C15H13HgNOS2 [Cc] by r2SCAN+rVV10 -> number of 2p electrons per carbon atom in filled states 2.8, occupied C 2p band centre relative to the VBM -5.23 eV, number of 2p electrons per oxygen atom in filled states 4.6, occupied O 2p band centre relative to the VBM -3.38 eV, number of 3p electrons per sulfur atom in filled states 4.1, occupied S 3p band centre relative to the VBM -2.88 eV
K6AuCl5 [C2/m] by r²SCAN -> r2SCAN-calculated gap in the absence of spin-orbit effects 4.52 eV